Simulation summary

- amorphous InGaZnO₄, Ga atom (bonded to 4 O; 3.81 Å from the defect) at an O vacancy with one H 3.5 Å away (charge -1; as H on metal; the missing O was bonded to 3 In and 1 Ga; the metals nearest to the vacant site are In at 1.6 Å, In at 1.8 Å, In at 2.2 Å, Zn at 3.5 Å and Ga at 3.6 Å): DFT-r2SCAN (remark: such values missed their lab check; a learned potential made the glass; metals trap two of the electrons, and in HSE06 such forms are almost never as stable as charge +1; the sign means little, as η is near 1) gallium-71 quadrupolar coupling C_Q -14.9 MHz, EFG tensor asymmetry 0.90
- 4H-SiC [P63mc], Ga on Si's site next to S on C's site, 4H polytype, charge 0, spin 1/2, on the hexagonal site of C and the hexagonal site of Si, about C1 symmetry, nucleus: C with 4 Si at 1.87 to 1.90 Å, 4.52 Å from the atom with the most spin: PBEsol on HSE06 geometries (remark: may not be the lowest state of this charge; the cell is far too small for this state; sensitive to the k-mesh; rough, as it's sensitive to the k-mesh) A_iso(¹³C) 33.6 MHz, dipolar part of the ¹³C hyperfine interaction, (A∥ − A_iso)/2 0.50 MHz
- gaseous CrO2(OH)(OtBu), name: (tert-butoxo)(hydroxo)dioxochromium: binary-encounter-Bethe (BEB) theory on G0W0 levels//ωB97X-D3(BJ) (remark: not checked against measurements) total electron impact ionisation cross-section at 100 eV 20.9 Å², total electron impact ionisation cross-section at 200 eV 17.6 Å², total electron impact ionisation cross-section at 500 eV 10.8 Å², total electron impact ionisation cross-section at 1000 eV 6.70 Å²
- gaseous Ta(NMe2)2, name: bis(dimethylamido)tantalum: G0W0@ωB97X-D3(BJ)//ωB97X-D3(BJ) (remark: not checked against measurements) ionization energy of occupied level 1, counted from the highest, degenerate levels grouped 5.7 eV, ionization energy of occupied level 2, counted from the highest, degenerate levels grouped 6.0 eV, ionization energy of occupied level 3, counted from the highest, degenerate levels grouped 6.4 eV, ionization energy of occupied level 4, counted from the highest, degenerate levels grouped 8.5 eV, ionization energy of occupied level 5, counted from the highest, degenerate levels grouped 9.2 eV, ionization energy of occupied level 6, counted from the highest, degenerate levels grouped 11.5 eV
- Cu [Fm-3m], cleavage through a sheet of In on Cu sites in the (100) plane, 3.92 In per nm² or 1 per 4 primitive cells of the plane, neutral cell, cut between atomic planes 1.79 Å apart: DFT-r2SCAN unrelaxed E_sep (opening δ = 0.25 Å) 0.231 J/m², unrelaxed E_sep (opening δ = 0.45 Å) 0.591 J/m², unrelaxed E_sep (opening δ = 0.55 Å) 0.788 J/m², unrelaxed E_sep (opening δ = 0.65 Å) 0.987 J/m², unrelaxed E_sep (opening δ = 0.9 Å) 1.450 J/m², unrelaxed E_sep (opening δ = 1.4 Å) 2.133 J/m²
- elementary step Si₂H₆* → SiH₃SiH₂* + H* on NiSi(111) (Ni/Si termination, PF₃ precoverage 2.6 nm⁻²), periodic surface cell of 1.16 square nanometres: rev-vdW-DF2 (remark: the layer rearranges into a higher form than its reference, and a lower one may exist) dTS(Si-H), breaking bond 1.95 Å, imaginary frequency of the transition state (magnitude, rigid slab) 343 cm-1, Q_ads^TS (Bader, net) -0.08 e, ΔE_ZPE‡ for the forward reaction -0.08 eV
- amorphous Ga-Zn oxide (Ga:Zn = 1:1), Zn atom (bonded to 3 O and 1 H; to 4 O without the defect; 1.82 Å from the defect) at an O vacancy holding two H (charge 0; as two H on metals; the missing O was bonded to 1 Ga and 2 Zn; nearest metals Ga at 1.8 Å, Zn at 2.0 Å, Zn at 2.1 Å, Zn at 2.8 Å and Zn at 3.7 Å): DFT-r2SCAN (remark: such values missed their lab check; a learned potential made the glass) nuclear quadrupole coupling constant C_Q of ⁶⁷Zn -22.8 MHz, EFG tensor asymmetry 0.47
- amorphous In-Ga mixed oxide with a molar In-to-Ga ratio of 3:1, O atom (bonded to 3 In and 1 Ga; 3.74 Å from the defect) at interstitial H (charge +1; as a hydroxyl; nearest metals In at 2.6 Å, In at 2.6 Å, In at 2.6 Å, In at 2.8 Å and In at 3.2 Å): LAK on r2SCAN geometries (remark: such values missed their lab check; a learned potential made the glass; includes a lasting rearrangement of the glass) C_Q(¹⁷O) 2.41 MHz
- Al_Hf at the 180° domain wall on (010) in polar orthorhombic HfO₂ (space group Pca2_1), tetragonal-preserving, in-register wall, +1% biaxial strain normal to the polar direction, q=-1, defect at (0, 0, 0) in non-polar parent coordinates, wall area per defect 53 Å², wall migration with each O confined to its cation tetrahedron: PBEsol on r2SCAN+rVV10 geometries (remark: not checked against measurements) clean-wall barrier for an equal wall area 0.288 eV
- NO on MeCp-covered Rh(111) (MeCp coverage 1.9 nm⁻²), periodic surface cell of 1.57 square nanometres: r2SCAN+rVV10//rev-vdW-DF2 (remark: the same calculation in rev-vdW-DF2 missed its lab check on clean surfaces; the slab's lower magnetic state isn't used) Ead (negative = bound) -2.83 eV
- gaseous RhF2(OH), name: difluoro(hydroxo)rhodium: binary-encounter-Bethe (BEB) theory on G0W0 levels//ωB97X-D3(BJ) (remark: not checked against measurements) electron-impact ionisation rate coefficient for Maxwellian electrons at kT = 2 eV 1e-16 m³/s, electron-impact ionisation rate coefficient for Maxwellian electrons at kT = 3 eV 1.1e-15 m³/s, electron-impact ionisation rate coefficient for Maxwellian electrons at kT = 5 eV 8.7e-15 m³/s, electron-impact ionisation rate coefficient for Maxwellian electrons at kT = 10 eV 5.3e-14 m³/s
- GaP, interstitial vanadium diffusion, path: the lowest for long-range travel, charge 0: DFT-HSE06 (remark: not checked against measurements) lowest principal component of the activation elastic dipole tensor, transition state minus the orientation average of the ground state (positive if the crystal expands) 1.8 eV, ΔP2 (ΔP1 ≤ ΔP2 ≤ ΔP3), principal values of the saddle-point elastic dipole minus the orientation-averaged ground-state dipole, positive = expansive 6.3 eV, maximum eigenvalue of the elastic dipole difference P_saddle − ⟨Pgs⟩, with ⟨ ⟩ the average over orientations (positive = expansive) 6.3 eV
- rhombohedral LaAlO₃, Cu dopant on an Al site (Cu_Al), spin magnetic moments of 2 and 1 μB in charge states 0 and -1, respectively: HISS (remark: such values missed their lab check) full width at half maximum of the emission band at 0 K for electron capture at charge 0 0.59 eV, PL FWHM (0 K, hole capture, initial charge -1) 0.55 eV
- (OH + H)/Ge(100)-(2×1) with one pair on every dimer and all pairs oriented alike along the row, band of the C-C stretch of CH3 bonded to C (mixed with the N-C stretch of CH3 bonded to N; N-C stretch of CH2 bonded to C and N; the 2nd highest in wavenumber of 3 such; one mode per cell) at the reacting site after the step O-H* + Hf(NEtMe)4 → O-Hf(NEtMe)3* + HNEtMe, slab model with a cell area of 1.3 nm²: DFT-PBEsol (remark: not checked against measurements; the product may have lower forms; rough, from few k-points) IR intensity per cell summed over both in-plane directions 120 km/mol
- the gas-phase oxidative addition Cu(acac) + SiH2Cl2 → Cu(SiH2Cl)(acac)Cl, acac: acetylacetonate: ωB97X-D3(BJ) (remark: a species has a lower, rearranged form; a species is a high-lying triplet, not what would really form) r_Si–Cl (broken bond, product geometry) 3.19 Å, Mayer bond order of the broken Si-Cl bond in the product 0.10, length of the newly formed Cu–Si bond in the product 2.63 Å, Cu–Si Mayer bond order in the product (new bond) 0.34, length of the newly formed Cu–Cl bond in the product 2.15 Å, Cu–Cl Mayer bond order in the product (new bond) 0.95
- a-InGaZnO (In:Ga:Zn = 2:1:3), H atom (neighbours In at 1.82 Å (which has 4 O), Zn at 1.83 Å (4 O); nearest O at 2.49 and 2.54 Å; H at 2.17 Å) at an O vacancy holding two H (charge 0; as two H on metals; the missing O was bonded to 3 In and 1 Zn; nearest metals In at 2.0 Å, Zn at 2.3 Å, In at 2.5 Å, In at 2.5 Å and Zn at 2.6 Å): HSE06 on r2SCAN geometries (remark: such values missed their lab check, which had only other elements; a learned potential made the glass) quadrupolar coupling C_Q(²H) 0.043 MHz, EFG tensor asymmetry 0.60
- clean InP(110), reaction CBr4(g) → CBr3* + Br* (dissociative adsorption; CBr3 goes to the P atom and Br to the In atom) at two top atoms that face each other across a trough (bare In and bare P), 1.47 nm² cell: RPBE//r2SCAN+rVV10 (remark: not checked against measurements; its electronic state is in doubt; other bonds change too) reaction energy relative to the separated reactants -0.49 eV
- HfO₂ [Pca2₁], Al dopant on a Hf site complexed with an Al dopant on a Hf site (Al_Hf–Al_Hf), charge -1, spin 1/2, about C1 symmetry, nucleus: O with 1 Al at 2.03 Å, 2 Hf at 2.05 to 2.16 Å and 1 O at 2.23 Å, 2.23 Å from the atom with the most spin: DFT-HSE06 (remark: this charge is never the stable one; the electron may be partly the host's own) ¹⁷O principal hyperfine coupling constant (smallest in magnitude) -22.8 MHz, ¹⁷O principal hyperfine coupling constant (middle by magnitude) -23.7 MHz, principal component of A(¹⁷O) with the largest absolute value -141 MHz, core spin-polarisation contribution to A_iso(¹⁷O) 33.1 MHz
- amorphous Ga-Zn mixed oxide with a molar Ga-to-Zn ratio of 1:2, Zn atom (bonded to 4 O; 3.54 Å from the defect) at interstitial H (charge -1; as a hydroxyl; nearest metals Zn at 2.3 Å, Zn at 2.4 Å, Zn at 2.6 Å, Zn at 2.7 Å and Ga at 3.0 Å): DFT-r2SCAN (remark: not checked against measurements; a learned potential made the glass; metals trap two of the electrons, and in HSE06 such forms are almost never as stable as charge +1; includes a lasting rearrangement of the glass; without the cell's charged background, about 0.2 eV higher per unit of positive charge; with the core hole its sign may differ) Zn 1s XPS binding energy shift (initial-state approximation) referenced to the mean of all Zn sites in the defect-free film -0.18 eV, change in the atom's initial-state Zn 1s binding energy on introducing the defect -0.05 eV
- GaN (wurtzite), Mg content 8.33% and Ti content 8.33% of cation sites, +2% biaxially strained (0001) film, disorder represented by a single Ga₄₀Mg₄Ti₄N₄₈ SQS, concerted polarization flip through the flat-layered hexagonal structure: DFT-PBEsol (remark: the same calculation in r2SCAN+rVV10 missed its lab check; real films switch at far lower fields) theoretical intrinsic coercivity from the steepest slope of the polarization-reversal path, forward 26.9 MV/cm, Ec (intrinsic, max. path slope, backward) 26.0 MV/cm
- ordered In₀.₅Al₀.₅P [P4̄m2], Mn dopant on an Al site (Mn_Al), optimal growth conditions for doping, Mn at -0.71 eV and Al at -0.98 eV on a chemical-potential scale where the pure elements are 0: r2SCAN with HSE06 band edges (remark: not converged with the cell's size; not checked against measurements) E_f(q = +1, EF = E_VBM) 0.89 eV
- adsorbed SiFI on Co/Si-terminated CoSi₂(110): optB88-vdW//rev-vdW-DF2 (remark: the same calculation in rev-vdW-DF2 missed its lab check) formation energy with HF(g), SiH₄(g), HI(g) and H₂(g) as reference species -2.88 eV
- bare cobalt (0001) substrate, band of the C-C stretch of CH bonded to two C (mixed with the bend of CH bonded to two C and Co; the highest in wavenumber of 4 such; 2 modes per cell) at the reacting site after the step aniline → NHPh* + H* (aniline dissociates at a bond to H), slab model with a cell area of 0.8 nm²: DFT-PBEsol (remark: such values missed their lab check in r2SCAN+rVV10; the product may have lower forms) harmonic vibrational frequency (intensity-weighted average) 1405 cm-1
- diffusion of the pair of substitutional W and a vacancy on Al sites along the Σ5 (310)[001] symmetric tilt grain boundary in CsCl-type RhAl: RPBE (remark: not checked against measurements; not relaxed in its magnetic state) defect segregation energy with respect to bulk RhAl (negative = bound) -1.09 eV
- ScN [Fm3̄m], tensile loading in the [111] direction, uniaxial stress state: HSE06 on r2SCAN geometries (remark: past the first instability in r2SCAN; on a coarse k-mesh that may miss the band edges) Eg at the highest stress reached with r2SCAN 0.00 eV
- Pbcn-phase HfO₂ with Ba and Ta substituting 6.25% and 12.5% of the cations, respectively, no applied stress, one SQS realization with cell contents Hf₂₆Ta₄Ba₂O₆₄: HSE06 on r2SCAN+rVV10 geometries (remark: not checked against measurements) calculated band gap Eg (counting any defect levels) 5.21 eV
- amorphous Ga-Zn mixed oxide with a molar Ga-to-Zn ratio of 5:1, O atom (bonded to 3 Ga and 1 Zn; to 2 Ga and 1 Zn without the defect; 2.71 Å from the defect) at an O vacancy (charge 0; the missing O was bonded to 3 Ga; nearest metals Ga at 1.6 Å, Ga at 1.6 Å, Ga at 2.9 Å, Zn at 3.7 Å and Ga at 3.7 Å): DFT-r2SCAN (remark: not checked against measurements; a learned potential made the glass; with the core hole its sign may differ) O 1s XPS binding energy shift (initial-state approximation) referenced to the mean of all O sites in the defect-free film -0.07 eV, change in the atom's initial-state O 1s binding energy on introducing the defect 0.30 eV
- amorphous In-Ga mixed oxide with a molar In-to-Ga ratio of 1:1, O atom (bonded to 2 In and 1 Ga; 3.70 Å from the defect) at an O vacancy (charge +2; the missing O was bonded to 3 In and 1 Ga; nearest metals In at 2.4 Å, In at 2.5 Å, Ga at 2.7 Å, In at 2.7 Å and Ga at 3.2 Å): HSE06 on r2SCAN geometries (remark: such values missed their lab check; a learned potential made the glass; the structure isn't a minimum in HSE06) C_Q(¹⁷O) 5.66 MHz
- perovskite BaZrO₃ supercell of 8 formula units with 1 Zr replaced by Ga and another 1 by Nb, lowest-energy configuration found, zero stress, space group C2/m, pseudocubic axes with a ≤ b ≤ c: PBEsol on r2SCAN+rVV10 geometries (remark: this method missed its lab check; its symmetry isn't settled) high-frequency dielectric constant along a 5.02, optical dielectric constant along the b axis 5.02, ε∞ (E ∥ c) 5.02
- gas-phase electron-attachment dissociation of HfCl₃[N(SiMe3)2] into HfCl₃⁻ + •N(SiMe3)2, hmds: bis(trimethylsilyl)amido: PBE0-D3(BJ)//ωB97X-D3(BJ) (remark: not checked against measurements) thermochemical onset at 0 K 3.74 eV
- the reaction C2H4* → 2 CH2* on Al/Ru-terminated RuAl(110): rev-vdW-DF2 (remark: this method missed its lab check) ETS − EIS, with the adsorbed reactant as initial state 1.24 eV, transition-state energy relative to the gas-phase reactant -0.13 eV
- adsorbate-free Ag(111) surface, ordered monolayer of the carboxylic acid C3H6O2 (R-COOH → RCOO* + ½ H2, R = ethyl), 4.63 molecules/nm², 1 per cell: rev-vdW-DF2 (remark: this kind of calculation missed its lab check) d_SAM (top uncoated-surface atom to top adsorbate atom, excl. H) 4.2 Å